Simulation summary

| Formula | System | Method | Remark | Result |
|---|---|---|---|---|
| a-InZnO (In:Zn = 2:1) | O atom (bonded to 3 In and 1 Zn; 2.90 Å from the defect) at interstitial H (charge -1; as H on metal; nearest metals In at 1.9 Å, In at 2.0 Å, In at 2.2 Å, In at 3.0 Å and Zn at 3.3 Å) | LAK on r²SCAN geometries | such values missed their lab check; a learned potential made the glass; usually not the lowest form at this charge; includes a lasting rearrangement of the glass | ¹⁷O C_Q 0.84 MHz |
| amorphous In-Ga-Zn-O (In:Ga:Zn = 4:2:3) | O atom (bonded to 2 In and 2 Zn; 3.19 Å from the defect) at an O vacancy (charge 0; the missing O was bonded to 1 In, 1 Ga and 1 Zn; nearest metals Ga at 1.7 Å, Zn at 1.9 Å, In at 2.4 Å, Zn at 3.0 Å and Zn at 3.5 Å) | LAK on r²SCAN geometries | such values missed their lab check; a learned potential made the glass | ¹⁷O C_Q -2.36 MHz |
| a-GaZnO (Ga:Zn = 5:1) | O atom (bonded to 3 Ga; 2.60 Å from the defect) at interstitial H (charge +1; as a hydroxyl; nearest metals Ga at 2.3 Å, Ga at 2.3 Å, Ga at 2.5 Å, Ga at 3.3 Å and Ga at 3.3 Å) | r²SCAN | such values missed their lab check; a learned potential made the glass | ¹⁷O C_Q 5.91 MHz; asymmetry η$_Q$ of the quadrupole coupling tensor 0.19 |
| a-InGaO (In:Ga = 1:2) | O atom (bonded to 1 In and 2 Ga; 2.96 Å from the defect) at an O vacancy with one H 3.6 Å away (charge -1; as H on metal; the missing O was bonded to 1 In and 2 Ga; the metals nearest to the vacant site are In at 1.5 Å, Ga at 1.7 Å, In at 2.5 Å, Ga at 3.0 Å and Ga at 3.3 Å) | HSE06 on r²SCAN geometries | such values missed their lab check; a learned potential made the glass; metals trap two of the electrons, and in HSE06 such forms are almost never as stable as charge +1 | ¹⁷O C_Q 5.70 MHz |
| amorphous In-Ga-Zn-O (In:Ga:Zn = 2:1:2) | O atom (bonded to 2 In and 2 Ga; 3.38 Å from the defect) at an O vacancy (charge 0; the missing O was bonded to 2 In and 1 Zn; nearest metals In at 1.9 Å, Zn at 2.3 Å, Zn at 2.6 Å, In at 2.7 Å and Zn at 3.2 Å) | r²SCAN | such values missed their lab check; a learned potential made the glass; it may ionize in a larger cell | ¹⁷O C_Q 3.66 MHz; asymmetry η$_Q$ of the quadrupole coupling tensor 0.18 |
| a-InGaO (In:Ga = 2:1) | O atom (bonded to 1 In and 2 Ga; 2.96 Å from the defect) at an O vacancy holding one H (charge +1; as H on metal; the missing O was bonded to 1 In and 2 Ga; nearest metals Ga at 1.8 Å, Ga at 2.0 Å, In at 2.6 Å, In at 3.3 Å and In at 3.3 Å) | r²SCAN | such values missed their lab check; a learned potential made the glass | ¹⁷O C_Q 5.04 MHz; asymmetry η$_Q$ of the quadrupole coupling tensor 0.56 |
| a-GaZnO (Ga:Zn = 1:2) | O atom (bonded to 2 Ga and 1 Zn; to 1 Ga and 2 Zn without the defect; 2.63 Å from the defect) at an O vacancy holding one H (charge -1; as H on metal; the missing O was bonded to 1 Ga and 2 Zn; nearest metals Zn at 1.4 Å, Ga at 1.6 Å, Zn at 2.3 Å, Zn at 3.2 Å and Zn at 3.3 Å) | HSE06 on r²SCAN geometries | such values missed their lab check; a learned potential made the glass; metals trap two of the electrons, and in HSE06 such forms are almost never as stable as charge +1 | ¹⁷O C_Q 4.64 MHz |
| amorphous Ga$_2$O$_3$ (a-Ga$_2$O$_3$) | O atom (bonded to 3 Ga; 3.57 Å from the defect) at an O vacancy holding one H (charge -1; as H on metal; the missing O was bonded to 3 Ga; nearest metals Ga at 1.9 Å, Ga at 2.0 Å, Ga at 2.2 Å, Ga at 3.0 Å and Ga at 3.2 Å) | HSE06 on r²SCAN geometries | such values missed their lab check; a learned potential made the glass; metals trap two of the electrons | ¹⁷O C_Q 4.99 MHz |